First-principles data

Within OFR2, ZnSe2 (Fm-3m, cubic) is found to have a mean atomic volume of 20.9 A^3/atom.
Co4ZnMgS8 (F-43m, cubic) (-2% (111) biaxial strain) was studied in DFT (r2SCAN), where its mean atomic volume equals 15.7 A^3/atom.
Within mBEEF, Cd2Zr (I41/amd, tetragonal) (-2.25% (001) biaxial strain) is found to have a D(E) averaged from about 0.4 eV below to about 0.4 eV above E_F of 0.860 states/eV per atom.
Within DFT (r2SCAN), PbGe3C (Imm2) is found to have a density ρ of 7.394 g/cm³, a mean NN distance of 2.311 Å, a lattice parameter along the a axis of 3.277 Å, a unit-cell parameter b of 22.32 Å, a c-axis length of 5.367 Å and a mean distance between the lead site and the 8 closest atoms of 3.136 Å.
Within hybrid DFT (HSE06), SnGeCSi5 (P222, orthorhombic) (uniaxially strained by +1.5% along [001]) is found to have a theoretical VBM–CBM gap of 0.00 eV.
MnHfTe4 (P-3m1, trigonal) was studied in r2SCAN+rVV10, where its theoretical VBM–CBM gap equals 0.00 eV.
Within DFT (PBEsol), SnPdV6 (P3, trigonal) is found to have a D(E) averaged from about 0.4 eV below to about 0.4 eV above E_F of 1.251 states/eV per atom.
Within hybrid DFT (HSE06), Pt3SnS8 (C2/m, monoclinic) (+2.4% biaxial strain in (100), no Poisson relaxation) is found to have a theoretical minimum direct energy gap of 1.765 eV.
NaYAg2Cl6 (R3) (at 6 GPa) was studied in r2SCAN+rVV10 (remark: doubtful), where its harmonic average of the effective mass of holes over crystal directions equals 2.795 mₑ.
Within MACE-MPA-0 (machine-learned potential), AlCuTe2 (R3m, rhombohedral) is found to have a formation enthalpy of -0.31 eV atom⁻¹.
Within vdW-DF-C09, Co2TiSi6 (P-3m1, trigonal) is found to have a D(E) averaged from about 0.2 eV below to about 0.2 eV above E_F of 0.357 states/eV per atom.
FeMn4 (I4/m, tetragonal) was studied in PBEsol+DMFT, where its largest paramagnetic-state d-shell local moment at long times equals 1.371 Bohr magnetons, its largest instantaneous d-electron local moment equals 2.403 Bohr magnetons and its quasiparticle mass enhancement equals 3.080.
Within DFT (r2SCAN), CaRhSe3 (Cmcm) (+2% biaxial strain in the (001) plane, other dimensions held) is found to have a D(E) averaged from about 0.2 eV below to about 0.2 eV above E_F of 0.581 states/eV per atom, an E_strained − E_unstrained of 7.668 meV/atom and a mean in-plane stress σ_∥ (positive = tensile) of 2.836 GPa.
SnAu6Rb2Si (R3m, rhombohedral) was studied in DFT (PBEsol), where its mean atomic volume equals 25.0 A^3/atom.
Within DFT (PBEsol), LaOH (F-43m, cubic) is found to have a harmonic average of the effective mass of holes over crystal directions of 1.375 mₑ.
PtZrS4 (P2/m, monoclinic) (uniaxially strained by +1% along [001], zero transverse strain) was studied in TPSSh, where its theoretical minimum direct energy gap equals 1.677 eV.
AuCl3 (P21/c, monoclinic) was studied in GW (G₀W₀@PBEsol), where its theoretical minimum direct energy gap equals 2.928 eV.
InCoF6 (R-3) was studied in DFT (PBEsol), where its spin polarization P close to the Fermi level equals -99.99 % and its maximum local spin moment equals 3.108 Bohr magnetons.
NiVPt2Ge2 (P-4m2, tetragonal) was studied in PBEsol+SOC, where its D(E) averaged from about 0.2 eV below to about 0.2 eV above E_F equals 0.972 states/eV per atom, its maximum local spin moment equals 1.035 Bohr magnetons and its largest single-atom μ_orb (magnitude) equals 0.102 Bohr magnetons.
Sr2SiGeH12 (R-3m, rhombohedral) (-1.2% (0001) biaxial strain) was studied in DFT (PBEsol), where its mean atomic volume equals 9.5 A^3/atom.
Within WC, V2Ti2C3 (R3m, rhombohedral) is found to have a mean atomic volume of 10.5 A^3/atom.
6H-ZnS (uniaxially strained by -1.5% along [11-20]) was studied in hybrid DFT (HSE06), where its m_e* equals 0.20 mₑ. Experimentally, unstrained ZnS (phase not stated) has an electron mass of 0.28 m_e (300 K).
Within DFT (PBEsol), Pb2Sn6Se7S (Cm) (remark: doubtful: the gap is so narrow that the bands may be inverted) is found to have a harmonic average of the effective mass of holes over crystal directions of 0.088 mₑ.
ordered In0.5Ga0.5P (P3m1, trigonal) (-1.5% (0001) biaxial strain) was studied in GLLB-SC, where its theoretical minimum direct energy gap equals 1.341 eV. When unstrained In0.5Ga0.5P (alloy, F-43m) is measured, the band gap is 1.9 eV (298 K, direct, random alloy (disordered Ga/In)).